## Fe3RuCo2Ni2 (No. 42)
RPA@PBEsol results
remark: doubtful: it includes the strain energy of another functional's geometry
formation energy from the elements: 0.07 eV/atom

## full-Heusler HfNi2Sn (No. 225)
TM results
remark: doubtful: it includes the strain energy of another functional's geometry
formation energy from the elements: -0.59 eV/atom

## TaV3Mn2Os2 (No. 107)
PBEsol results
formation energy from the elements: -0.27 eV/atom

## ScIrBi (No. 216)
HSE06 results
remark: doubtful: it includes the strain energy of another functional's geometry
formation energy from the elements: -0.78 eV/atom

## Ca4GeS5 (No. 79)
PET-OMAD-S (machine-learned potential) results
formation energy from the elements: -1.82 eV/atom

## Nb4VIr5 (P4/mmm)
r²SCAN-L results
remark: doubtful: it includes the strain energy of another functional's geometry
formation energy from the elements: -0.55 eV/atom

## SrYAgSTe2 (No. 63)
r2SCAN results
formation energy from the elements: -1.57 eV/atom

## AgCo4MnTe8 (No. 216)
r2SCAN results
formation energy from the elements: -0.20 eV/atom

## full-Heusler YPd2Sn
mBEEF results
remark: doubtful: it includes the strain energy of another functional's geometry
formation energy from the elements: -0.98 eV/atom

## HfZrTi2As2 (No. 63)
OFR2 results
formation energy from the elements: -1.00 eV/atom

## rubidium tin trichloride (RbSnCl3) (No. 11)
r²SCAN+D3(BJ)-ATM results
formation energy from the elements: -1.67 eV/atom

## TiCu9 (C2/m)
SG4 results
remark: doubtful: it includes the strain energy of another functional's geometry
formation energy from the elements: -0.02 eV/atom

## PtPdSeS3 (No. 8)
TPSS results
remark: doubtful: it includes the strain energy of another functional's geometry
formation energy from the elements: -0.20 eV/atom

## PdGeSe (No. 29)
LDA results
remark: doubtful: it includes the strain energy of another functional's geometry
formation energy from the elements: -0.45 eV/atom

## Y2ScAlO6 (R-3)
r2SCAN results
formation energy from the elements: -3.74 eV/atom

## Ba4Zn3CdO4S4 (No. 8)
BLYP results
remark: doubtful: it includes the strain energy of another functional's geometry
formation energy from the elements: -1.93 eV/atom

## AgAlSeSO8 (Cm)
LDA results
remark: doubtful: it includes the strain energy of another functional's geometry
formation energy from the elements: -1.55 eV/atom

## CaCo2B2N (No. 139)
PBEsol results
formation energy from the elements: -0.68 eV/atom

## Ca2Pt2Cd (No. 71)
PET-OMat-S (machine-learned potential) results
formation energy from the elements: -0.83 eV/atom

## RbK3Na2Li2Te4 (Fmm2)
r2SCAN results
formation energy from the elements: -1.22 eV/atom

## Zr3Ir2PdAl3 (No. 189)
optB88-vdW results
remark: doubtful: it includes the strain energy of another functional's geometry
formation energy from the elements: -0.91 eV/atom

## CdHg4Se2Te3 (No. 160)
LDA results
formation energy from the elements: -0.18 eV/atom

## τ4-FeAl3Si2 (No. 60)
LDA results
formation energy from the elements: -0.35 eV/atom

## Y2Pd6Si (No. 166)
AM05 results
remark: doubtful: it includes the strain energy of another functional's geometry
formation energy from the elements: -0.90 eV/atom